Calculated properties

AlSbI4Br2 [P-1], Be on Al's site by derived from HSE06, and from the study of a defect (r2SCAN+rVV10, against HSE06's band edges, with one trapped carrier's self-interaction removed) => distance from the dopant's acceptor transition level to the nearer of the VBM and CBM 1.15 eV